r2SCAN gives Pb₂(BO₃)Br [No. 150] (calculated at 300 K) a heat-capacity-weighted mean anharmonic linewidth relative to frequency (%) of 3.8.
r²SCAN with HSE06 band edges predicts that Cu_{Y} in Y₃CuO₆ [No. 2] (chemical potentials from equilibrium with the compound's decomposition products, position 2i, (x, y, z) = (0.39, 0.47, 0.73)) (remark: further charges may be stable) has a defect formation energy ΔH_D,q (q = 0, E_F = E_V) of 0.70 eV.